DFT results

rev-vdW-DF2 gives the step in which adsorbed MoO$_{2}$Br$_{2}$ and adsorbed Si react to give adsorbed MoO$_{2}$Br and adsorbed SiBr on Mo(110) (remark: a lower path, on which other bonds change too, may exist) a d$_{TS}$(Mo-Br), breaking bond of 3.71 Å, a forming Br-Si bond distance at the TS of 2.31 Å, an abs(ν$_{imag}$) at the TS, rigid slab of 35 cm-1, a net atomic Bader charges summed over the adsorbate in the transition state of -2.16 e and a zero-point vibrational energy correction to the forward reaction barrier of 0.00 eV.

rev-vdW-DF2 gives bromine loss from adsorbed MoBr$_{4}$ (MoBr$_{4}$* → MoBr$_{3}$* + Br*) on the Mo/Si-terminated (110) slab of tetragonal MoSi$_{2}$ a d$_{TS}$(Mo-Br), breaking bond of 3.72 Å, an abs(ν$_{imag}$) at the TS, rigid slab of 24 cm-1, a net atomic Bader charges summed over the adsorbate in the transition state of -1.19 e and a zero-point vibrational energy correction to the forward reaction barrier of -0.02 eV.

rev-vdW-DF2 gives MoBr$_{3}$* → MoBr$_{2}$* + Br* on the Si-terminated Mo$_{3}$Si(110) surface a d$_{TS}$(Mo-Br), breaking bond of 4.12 Å, an abs(ν$_{imag}$) at the TS, rigid slab of 18 cm-1, a net atomic Bader charges summed over the adsorbate in the transition state of -0.88 e and a zero-point vibrational energy correction to the forward reaction barrier of -0.01 eV.

rev-vdW-DF2 predicts that MoOBr$_{3}$* dissociation to MoOBr$_{2}$* and Br* on the Mo/N termination of β-Mo$_{2}$N(001) has a d$_{TS}$(Mo-Br), breaking bond of 3.38 Å, an abs(ν$_{imag}$) at the TS, rigid slab of 54 cm-1, a net atomic Bader charges summed over the adsorbate in the transition state of -1.31 e and a zero-point vibrational energy correction to the forward reaction barrier of -0.01 eV.